1. cubic Ca6AlFeO2 in Fm-3m: r2SCAN-L density of states within about 0.4 eV of the Fermi level 0.757 states/eV per atom, spin polarisation near the Fermi level -67.80 %, largest spin moment on one atom 2.636 μB, energy of mixing from Ca3AlO and Ca3FeO in the Pm-3m structure -29.54 meV/atom
2. triclinic Ba2AuN2 in P-1, neutral vacant nitrogen site (Va_N), calculated in a cell of 30 atoms: r2SCAN+D3(BJ)-ATM density of states within about 0.4 eV of the Fermi level 0.474 states/eV per atom
3. orthorhombic Ni2AlGe3 in C222_1: HSE density of states within about 0.4 eV of the Fermi level 0.199 states/eV per atom
4. rhombohedral Zr2VNi3 in R-3m, neutral nickel-on-vanadium antisite defect (Ni_V), calculated in a cell of 24 atoms: MS1 density of states within about 0.4 eV of the Fermi level 1.082 states/eV per atom
5. cubic Pt7Al in Fm-3m, germanium substituting for aluminum (Ge_Al), 1 out of 4: GGA-PBEsol density of states within about 0.4 eV of the Fermi level 0.964 states/eV per atom
6. rhombohedral La6Ir2CoAu in R3: GGA-PBEsol density of states within about 0.4 eV of the Fermi level 0.801 states/eV per atom
7. monoclinic Hf3Zr2S6Te4 in Cm: r2SCAN+D3(BJ) density of states within about 0.4 eV of the Fermi level 0.202 states/eV per atom
8. orthorhombic Sc3TiN4 in Cmmm, neutral vacant scandium site (Va_Sc) (site 2 of 2), calculated in a cell of 32 atoms: HISS density of states within about 0.4 eV of the Fermi level 0.076 states/eV per atom
9. trigonal HfV3In2C2 in P3m1: mBEEF density of states within about 0.4 eV of the Fermi level 0.628 states/eV per atom
10. HfZr3Bi4 in Pmmn, neutral Hf-on-Zr antisite (next to 6 Bi, 2 Hf and 2 Zr), 32-atom cell: rVV10 density of states within about 0.4 eV of the Fermi level 0.605 states/eV per atom
11. tetragonal ZrNi4P2 in P4_2/mnm, neutral nickel-on-phosphorus antisite defect (Ni_P), calculated in a cell of 28 atoms: HSEsol density of states within about 0.4 eV of the Fermi level 0.524 states/eV per atom
12. orthorhombic NbV4B6 in Cmmm: MS-PBEl density of states within about 0.4 eV of the Fermi level 0.340 states/eV per atom